Calculated properties

[rev-vdW-DF2] H adatom on Rh(111) precovered with 1.3 hexafluoroacetylacetonate per nm², 1.57 nm² cell, hfac: hexafluoroacetylacetonate: nearest surface Rh distance from adsorbate H = 1.85 angstrom